crystal; space group; case; method; result
tetragonal Zr4CoP; P4/mcc, tetragonal; compare: mixture; BEEF-vdW; "formation energy calculated with the BEEF-vdW functional -0.618 eV per atom; BEEF-vdW ensemble spread in E_form 0.064 eV per atom; uncertainty in the energy above the competing-phase mixture 15 meV per atom; proportion of ensemble members predicting it to be more stable than the competing-phase mixture 0.0 %"
MgInN; P4/nmm; compare: unasked; BEEF-vdW; "formation energy calculated with the BEEF-vdW functional -0.340 eV per atom; BEEF-vdW ensemble spread in E_form 0.208 eV per atom"
hexagonal ZrBe2H; P-6m2, hexagonal; compare: mixture; BEEF-vdW; "formation energy calculated with the BEEF-vdW functional -0.251 eV per atom; BEEF-vdW ensemble spread in E_form 0.035 eV per atom; uncertainty in the energy above the competing-phase mixture 21 meV per atom; proportion of ensemble members predicting it to be more stable than the competing-phase mixture 0.0 %"
orthorhombic TiVSi4; F222, orthorhombic; compare: mixture; BEEF-vdW; "formation energy calculated with the BEEF-vdW functional -0.485 eV per atom; BEEF-vdW ensemble spread in E_form 0.255 eV per atom; uncertainty in the energy above the competing-phase mixture 15 meV per atom; proportion of ensemble members predicting it to be more stable than the competing-phase mixture 13 %"
rhombohedral Ta5AlC4; R-3m, rhombohedral; compare: mixture; BEEF-vdW; "formation energy calculated with the BEEF-vdW functional -0.513 eV per atom; BEEF-vdW ensemble spread in E_form 0.165 eV per atom; uncertainty in the energy above the competing-phase mixture 8 meV per atom; proportion of ensemble members predicting it to be more stable than the competing-phase mixture 0.0 %"
hexagonal SrBeSi; P-6m2, hexagonal; compare: mixture; BEEF-vdW; "formation energy calculated with the BEEF-vdW functional -0.254 eV per atom; BEEF-vdW ensemble spread in E_form 0.125 eV per atom; uncertainty in the energy above the competing-phase mixture 76 meV per atom; proportion of ensemble members predicting it to be more stable than the competing-phase mixture 23 %"
cubic rubidium calcium hydride (RbCaH3); Pm-3m, cubic; compare: mixture; BEEF-vdW; "formation energy calculated with the BEEF-vdW functional -0.438 eV per atom; BEEF-vdW ensemble spread in E_form 0.149 eV per atom; uncertainty in the energy above the competing-phase mixture 17 meV per atom; proportion of ensemble members predicting it to be more stable than the competing-phase mixture 63 %"
tetragonal CaBeGe; P4/nmm, tetragonal; compare: structure; BEEF-vdW; "formation energy calculated with the BEEF-vdW functional -0.350 eV per atom; BEEF-vdW ensemble spread in E_form 0.134 eV per atom; ensemble spread of the energy difference from the lower-energy structure in the trial report 54 meV per atom; ensemble probability of being more stable than the lower-energy structure reported in its trial 19 %"
tetragonal Ta4N5; I4/m, tetragonal; compare: mixture; BEEF-vdW; "formation energy calculated with the BEEF-vdW functional -0.998 eV per atom; BEEF-vdW ensemble spread in E_form 0.218 eV per atom; uncertainty in the energy above the competing-phase mixture 34 meV per atom; proportion of ensemble members predicting it to be more stable than the competing-phase mixture 12 %"
rhombohedral ScNb2B4C; R-3m, rhombohedral; compare: mixture; BEEF-vdW; "formation energy calculated with the BEEF-vdW functional -0.782 eV per atom; BEEF-vdW ensemble spread in E_form 0.100 eV per atom; uncertainty in the energy above the competing-phase mixture 11 meV per atom; proportion of ensemble members predicting it to be more stable than the competing-phase mixture 0.0 %"
cubic NaPd2; Fd-3m, cubic; compare: elements; BEEF-vdW; "formation energy calculated with the BEEF-vdW functional -0.194 eV per atom; BEEF-vdW ensemble spread in E_form 0.131 eV per atom"
LiCoSi4; I4/mcm; compare: mixture; BEEF-vdW; "formation energy calculated with the BEEF-vdW functional -0.160 eV per atom; BEEF-vdW ensemble spread in E_form 0.154 eV per atom; uncertainty in the energy above the competing-phase mixture 92 meV per atom; proportion of ensemble members predicting it to be more stable than the competing-phase mixture 16 %"